First-principles data

CCSD(T) with measured sublimation enthalpies and rev-vdW-DF2's formation energy of the solid gives the reaction Sc(Me-amd)Cp2(g) + 15/8 SiH2Cl2(g) → ScSi(s) + 5/2 CpH(g) + 7/8 SiHCl3(g) + 3/2 HCN(g) + 17/8 H2(g) + 1/4 N2(g) + 9/8 HCl(g) (Me-amd: N,N'-dimethylacetamidinate) a ΔH_rxn(298 K) of 6.00 eV.
ωB97M-V with measured sublimation enthalpies gives the reaction Mo(PhMe)2(g) + chd(g) → Mo(s) + cyclo[CH2CH2CH2CH2CHCH](g) + 7/3 C6H6(g) (chd: 1,3-cyclohexadiene) (remark: this method missed its lab check) a ΔH_rxn(298 K) of -2.28 eV.
ωB97M-V with measured sublimation enthalpies predicts that the reaction Ru(cymene)(tmm)(g) + 14 HCHO(g) → Ru(s) + 7 C2H2(g) + 14 CO(g) + 17 H2(g) (cymene: p-cymene, tmm: trimethylenemethane) (remark: this method missed its lab check) has a ΔH_rxn(298 K) of 15.43 eV.
ωB97M(2) with measured sublimation enthalpies gives the reaction IrCp(CO)2(g) + 29/2 O3(g) → Ir(s) + 7 CO2(g) + 29/2 O2(g) + 5/2 H2O(g) (remark: the same calculation in ωB97M-V missed its lab check) a ΔH_rxn(298 K) of -58.71 eV.